formula & symmetry & case & theory & remark & result \\
\hline
monoclinic ZrO2 & - & substitutional Hf on the Zr site, net charge 0 e & r2SCAN & such values missed their lab check & initial-state O 1s binding-energy shift from the perfect crystal (one atom 2.0 Å from the defect's centre) -0.04 eV; initial-state O 1s binding-energy shift from the perfect crystal (mean over 3 atoms 2.1 Å from the defect's centre) -0.02 eV; initial-state O 1s binding-energy shift from the perfect crystal (mean over 3 atoms 2.2 Å from the defect's centre) 0.00 eV; initial-state O 1s binding-energy shift from the perfect crystal (one atom 3.6 Å from the defect's centre) 0.01 eV; initial-state O 1s binding-energy shift from the perfect crystal (one atom 4.0 Å from the defect's centre) 0.01 eV; initial-state O 1s binding-energy shift from the perfect crystal (one atom 4.5 Å from the defect's centre) 0.01 eV \\
ordered Hf0.5Zr0.5O2 & #7 & defect pair of a Hf vacancy defect and substitutional W on the Hf site, ferroelectric orthorhombic phase with alternating (001) planes of Hf and Zr, q = -2 & r2SCAN & such values missed their lab check & initial-state O 1s binding-energy shift from the perfect crystal (mean over 2 atoms 3.1 Å from the defect's centre) -0.82 eV; initial-state O 1s binding-energy shift from the perfect crystal (one atom 3.2 Å from the defect's centre) 0.26 eV; initial-state O 1s binding-energy shift from the perfect crystal (one atom 3.7 Å from the defect's centre) 0.65 eV; initial-state O 1s binding-energy shift from the perfect crystal (one atom 3.9 Å from the defect's centre, the lower in value of 2 sorts there) -0.97 eV; initial-state O 1s binding-energy shift from the perfect crystal (one atom 3.9 Å from the defect's centre, the higher in value of 2 sorts there) 0.02 eV; initial-state O 1s binding-energy shift from the perfect crystal (one atom 4.0 Å from the defect's centre) -0.30 eV \\
alpha-quartz SiO2 & P3221 & C on Si's site next to interstitial H, charge +1 & r2SCAN & such values missed their lab check & initial-state O 1s binding-energy shift from the perfect crystal (one atom 1.2 Å from the defect's centre) 0.78 eV; initial-state O 1s binding-energy shift from the perfect crystal (one atom 1.6 Å from the defect's centre) 3.08 eV; initial-state O 1s binding-energy shift from the perfect crystal (one atom 2.0 Å from the defect's centre) 2.96 eV; initial-state O 1s binding-energy shift from the perfect crystal (one atom 2.2 Å from the defect's centre) 2.95 eV; initial-state Si 2p binding-energy shift from the perfect crystal (one atom 2.8 Å from the defect's centre) 0.51 eV; initial-state Si 2p binding-energy shift from the perfect crystal (one atom 2.9 Å from the defect's centre) 1.55 eV \\
InGaZnO4 & P2/m & vacancy of Ga, Ga and Zn ordered in rows, charge -3 & r2SCAN & such values missed their lab check & initial-state O 1s binding-energy shift from the perfect crystal (one atom 2.1 Å from the defect's centre, the lower in value of 2 sorts there) -2.09 eV; initial-state O 1s binding-energy shift from the perfect crystal (one atom 2.1 Å from the defect's centre, the higher in value of 2 sorts there) -1.90 eV; initial-state O 1s binding-energy shift from the perfect crystal (mean over 2 atoms 2.2 Å from the defect's centre) -2.12 eV; initial-state O 1s binding-energy shift from the perfect crystal (one atom 2.7 Å from the defect's centre) -1.53 eV \\
sapphire (Al2O3) & - & O vacancy defect, net charge +2 e & r2SCAN & such values missed their lab check & initial-state O 1s binding-energy shift from the perfect crystal (one atom 2.9 Å from the defect's centre) 0.86 eV \\
m-HfO2 & - & interstitial Hf, net charge 0 e & r2SCAN & such values missed their lab check & initial-state O 1s binding-energy shift from the perfect crystal (one atom 3.0 Å from the defect's centre) 0.09 eV; initial-state O 1s binding-energy shift from the perfect crystal (one atom 3.2 Å from the defect's centre) -0.20 eV; initial-state O 1s binding-energy shift from the perfect crystal (one atom 3.3 Å from the defect's centre) -0.01 eV \\
rutile SnO2 & P42/mnm & Al on Sn's site, charge -1 & r2SCAN & such values missed their lab check & initial-state O 1s binding-energy shift from the perfect crystal (mean over 6 atoms 2.0 Å from the defect's centre) -0.83 eV; initial-state O 1s binding-energy shift from the perfect crystal (mean over 4 atoms 3.6 Å from the defect's centre) -0.37 eV \\
cubic In2O3 & - & In vacancy defect, -3 charge state, on the 6-fold coordinated In site (In–O = 2.18 Å) & r2SCAN & such values missed their lab check & initial-state O 1s binding-energy shift from the perfect crystal (mean over 6 atoms 2.5 Å from the defect's centre) -1.87 eV \\
Si2N2O & #36 & antisite O on the N sublattice, net charge +1 e & r2SCAN & such values missed their lab check & initial-state O 1s binding-energy shift from the perfect crystal (one atom 0.0 Å from the defect's centre) 3.18 eV; initial-state O 1s binding-energy shift from the perfect crystal (one atom 2.6 Å from the defect's centre) 1.03 eV; initial-state O 1s binding-energy shift from the perfect crystal (mean over 2 atoms 2.7 Å from the defect's centre) 0.99 eV; initial-state N 1s binding-energy shift from the perfect crystal (one atom 2.7 Å from the defect's centre) 0.91 eV; initial-state N 1s binding-energy shift from the perfect crystal (mean over 5 atoms 2.8 Å from the defect's centre) 0.91 eV \\
β-Ga2O3 & - & Ga vacancy defect, q = -3, 4-fold coordinated Ga site, host Ga–O bond lengths 1.84–1.87 Å & r2SCAN & such values missed their lab check & initial-state O 1s binding-energy shift from the perfect crystal (mean over 2 atoms 1.9 Å from the defect's centre) -1.78 eV; initial-state O 1s binding-energy shift from the perfect crystal (mean over 4 atoms 2.0 Å from the defect's centre) -1.76 eV; initial-state O 1s binding-energy shift from the perfect crystal (mean over 2 atoms 3.8 Å from the defect's centre) -2.25 eV \\
HfSiO4 & #141 & Hf vacancy defect, net charge 0 e & r2SCAN & such values missed their lab check & initial-state O 1s binding-energy shift from the perfect crystal (mean over 2 atoms 1.9 Å from the defect's centre) 2.02 eV; initial-state O 1s binding-energy shift from the perfect crystal (mean over 2 atoms 2.2 Å from the defect's centre) -1.32 eV; initial-state O 1s binding-energy shift from the perfect crystal (mean over 2 atoms 2.3 Å from the defect's centre) 2.47 eV; initial-state O 1s binding-energy shift from the perfect crystal (mean over 2 atoms 2.5 Å from the defect's centre) -0.71 eV; initial-state Si 2p binding-energy shift from the perfect crystal (mean over 2 atoms 3.0 Å from the defect's centre) 0.17 eV; initial-state Si 2p binding-energy shift from the perfect crystal (mean over 2 atoms 3.5 Å from the defect's centre) 0.22 eV \\
rutile GeO2 & - & defect pair of an O vacancy defect and substitutional N on the O site, net charge -1 e & r2SCAN & such values missed their lab check & initial-state O 1s binding-energy shift from the perfect crystal (one atom 3.4 Å from the defect's centre) -0.27 eV; initial-state O 1s binding-energy shift from the perfect crystal (one atom 3.6 Å from the defect's centre) -0.62 eV; initial-state O 1s binding-energy shift from the perfect crystal (one atom 3.9 Å from the defect's centre) -0.27 eV \\